DFT results

[r2SCANh] PdKRbBr₄ (Pmmm), +1.12% shear strain between [001] and [100]: computed smallest direct gap = 2.320 eV
[DFT (LDA)] Ga₄Sb₃P (P-43m) (remark: doubtful: the gap is so narrow that the bands may be crossed or inverted): computed smallest direct gap = 0.172 eV
[hybrid DFT (HSE06)] Ag₂Al₂Se₃S (Cm), at 2 GPa: computed smallest direct gap = 2.132 eV
[DD-r2SCANH] InBa₂PO₆ (Fm-3m), +2.25% biaxial strain in the (001) plane, other dimensions held: computed smallest direct gap = 2.606 eV